First-principles data

SnPbSTe (space group P-1), neutral S-on-Sn antisite, 32-atom host supercell, chemical potentials taken from the elemental phases
functional: DFT-HSE06
remark: doubtful: it includes the strain energy of another functional's geometry
formation energy E_f: 1.55 eV

AgPd3La2P4 (space group P-4m2), neutral Pd monovacancy (4-fold site), 40-atom host supercell, chemical potentials taken from the elemental phases
functional: optB88-vdW
remark: doubtful: it includes the strain energy of another functional's geometry
formation energy E_f: 1.12 eV

yttrium scandate (YScO3) (space group R3), neutral O monovacancy (site 1 of 2), 30-atom host supercell, chemical potentials taken from the elemental phases
functional: r2SCAN+D3(BJ)-ATM
formation energy E_f: 7.09 eV

TaW2S6 (space group Cm), neutral S vacancy (site 2 of 6), 27-atom cell, from the pure elements
functional: HSE06+D3(BJ)
remark: doubtful: it includes the strain energy of another functional's geometry
formation energy E_f: 3.99 eV

Ni3Sb (space group Pm-3n), neutral Sb monovacancy, 32-site supercell, μ_Sb at the Sb-rich limit
functional: DFT-PBEsol
formation energy E_f: 3.99 eV

GaIn5P3As3 (space group Cm), neutral In monovacancy (site 4 of 5), 36-atom host supercell, chemical potentials taken from the elemental phases
functional: r2SCAN+rVV10+SOC
remark: doubtful: it includes the strain energy of another functional's geometry
formation energy E_f: 4.51 eV

Sn4Au3Ba2Ge (space group P-4m2), neutral Sn monovacancy (site 1 of 3), 30-atom host supercell, chemical potentials taken from the elemental phases
functional: r2SCAN+rVV10+SOC
remark: doubtful: it includes the strain energy of another functional's geometry
formation energy E_f: 1.24 eV

SrSb2Se4 (space group Fdd2), neutral Sb-on-Sr antisite, 28-atom host supercell, chemical potentials taken from the elemental phases
functional: DFT-PBEsol
formation energy E_f: 4.32 eV

Ge3Si7C2 (space group P3m1), neutral Si monovacancy (site 7 of 7), 48-atom host supercell, chemical potentials taken from the elemental phases
functional: PET-OMAD-S (machine-learned potential)
formation energy E_f: 3.72 eV

SnGaBa2P (space group P-1), neutral H at an interstitial site, 30-atom host supercell, chemical potentials taken from the elemental phases
functional: DFT-HSE06
remark: doubtful: it includes the strain energy of another functional's geometry
formation energy E_f: 0.42 eV

Cd3Se2Te (space group I-4m2), neutral Se monovacancy, 30-atom host supercell, chemical potentials taken from the elemental phases
functional: DFT-HSE06
formation energy E_f: 3.19 eV

Ni2CoHf2Si4 (space group P3m1), neutral Hf monovacancy (next to 3 Co), 36-atom host supercell, chemical potentials taken from the elemental phases
functional: DFT-r2SCAN
formation energy E_f: 3.13 eV

InRh7 (space group Fm-3m), neutral In monovacancy, 32-site supercell, μ_In at the In-rich limit
functional: MACE-MPA-0 (machine-learned potential)
formation energy E_f: 2.54 eV

Na4UO5 (space group I4/m), neutral Na vacancy, 40-atom cell, from the pure elements
functional: SevenNet-0 (machine-learned potential)
formation energy E_f: 2.80 eV

Ga6PAs2Sb3 (space group P3m1), neutral O at an interstitial site, 48-atom host supercell, chemical potentials taken from the elemental phases
functional: MACE-MPA-0 (machine-learned potential)
formation energy E_f: -1.33 eV

Al5GaPAs5 (space group Pmm2), neutral As monovacancy (site 3 of 5), 24-atom host supercell, chemical potentials taken from the elemental phases
functional: DFT-PBEsol
formation energy E_f: 3.60 eV

Al3Cu2Ag2 (space group R3m), neutral Ag monovacancy (next to 9 Ag and 3 Cu), 28-atom host supercell, chemical potentials taken from the elemental phases
functional: DFT (LDA)
remark: doubtful: it includes the strain energy of another functional's geometry
formation energy E_f: 1.24 eV

In7AsSb6 (space group R3m), neutral Sb monovacancy (site 5 of 6), 42-atom host supercell, chemical potentials taken from the elemental phases
functional: DFT-r2SCAN
formation energy E_f: 2.65 eV

Al3GaSc2N6 (space group P3m1), neutral Sc monovacancy (site 1 of 2), 48-atom host supercell, chemical potentials taken from the elemental phases
functional: DFT-r2SCAN
formation energy E_f: 9.28 eV

Ga5AlAsSb5 (space group P3m1), neutral Ga vacancy (site 2 of 5), 36-atom cell, from the pure elements
functional: DFT-PBEsol
remark: doubtful
formation energy E_f: 1.82 eV

Al2MgBaSi (space group Imm2), neutral Al monovacancy (4-fold site), 25-atom host supercell, chemical potentials taken from the elemental phases
functional: DFT-PBEsol
formation energy E_f: 1.33 eV

Al9Ru2Y3 (space group Immm), neutral Al monovacancy (9-fold site), 42-atom host supercell, chemical potentials taken from the elemental phases
functional: DFT-PBEsol
formation energy E_f: 2.11 eV

AlZnSrBa (space group R3m), neutral Sr monovacancy, 28-atom host supercell, chemical potentials taken from the elemental phases
functional: SevenNet-0 (machine-learned potential)
formation energy E_f: 1.23 eV

Al10Cu4Ru (space group I4/mmm), neutral Al monovacancy (site 2 of 3), 30-atom host supercell, chemical potentials taken from the elemental phases
functional: PET-OMat-S (machine-learned potential)
formation energy E_f: 1.91 eV